Computed values

| crystal | symmetry | theory | formation energy [eV/atom] |
|---|---|---|---|
| Fe2Li5N4 | #23 | r²SCAN+rVV10 | -0.5 |
| B4CrEr | #65 | PBE | -0.7 |
| AgCo3CrS5 | #160 | r2SCAN | -0.6 |
| FeO5Sr3 | #2 | r²SCAN+U | -2.5 |